## tetragonal Au1 C1 Mn1 Y2 (P4/mmm)
DFT-r2SCAN results
states at Fermi level with spin-orbit coupling: 0.32 per eV per atom

## monoclinic Ag2 Au6 Pd1 (C2/m)
DFT-r2SCAN results
states at Fermi level with spin-orbit coupling: 0.28 per eV per atom

## tetragonal Cu1 Mg4 Pt5 (P4/mmm)
DFT-r2SCAN results
states at Fermi level with spin-orbit coupling: 0.27 per eV per atom
cohesive energy with spin-orbit coupling: 4.37 eV/atom

## tetragonal Mg1 Pt2 Ta1 (P4/mmm)
DFT-r2SCAN results
states at Fermi level with spin-orbit coupling: 0.36 per eV per atom
cohesive energy with spin-orbit coupling: 5.66 eV/atom

## tetragonal Bi1 Sn4 Sr3 (I4/mcm)
DFT-r2SCAN results
states at Fermi level with spin-orbit coupling: 0.49 per eV per atom

## tetragonal Cr2 Hf1 Pt9 (P4/mmm)
DFT-r2SCAN results
states at Fermi level with spin-orbit coupling: 0.95 per eV per atom
cohesive energy with spin-orbit coupling: 5.53 eV/atom

## Ta5VSn2 (P-4m2)
DFT-r2SCAN results
states at Fermi level with spin-orbit coupling: 0.93 per eV per atom

## Ru2HfSi (P4/mmm)
DFT-r2SCAN results
states at Fermi level with spin-orbit coupling: 0.07 per eV per atom
cohesive energy with spin-orbit coupling: 6.50 eV/atom